[PBEsol] Ta3N (space group P-6m2): mean density of states in a window of roughly ±0.2 eV centred on EF = 0.721 states/eV per atom, average Fermi velocity = 3.931 10⁵ m/s
[revTPSS] ZnRh2Mo (space group I4/mmm), lattice fixed to that of TaRh2Zn: mean density of states in a window of roughly ±0.2 eV centred on EF = 0.922 states/eV per atom, average Fermi velocity = 2.843 10⁵ m/s
[r²SCAN] Li2NaZnF6 (space group I4/m) (remark: doubtful: the average over energy may be far from the value at the Fermi level itself, and can even change the other way): mean density of states in a window of roughly ±0.2 eV centred on EF = 0.860 states/eV per atom
[HSE06] CaPt3Al2 (space group P6/mmm): mean density of states in a window of roughly ±0.2 eV centred on EF = 0.228 states/eV per atom
[WC] CuTiZr2 (space group P4_2/mmc): mean density of states in a window of roughly ±0.2 eV centred on EF = 1.326 states/eV per atom
[LDA] GaAgSe2 (space group P3m1): mean density of states in a window of roughly ±0.2 eV centred on EF = 0.242 states/eV per atom, average Fermi velocity = 2.393 10⁵ m/s
[HSE06] ZnCu2CdBa (space group I-4m2), lattice fixed to that of BaCdAu2Zn: mean density of states in a window of roughly ±0.2 eV centred on EF = 0.397 states/eV per atom
[revTPSS] Ga2Ni2La (space group I4/mmm): mean density of states in a window of roughly ±0.2 eV centred on EF = 0.876 states/eV per atom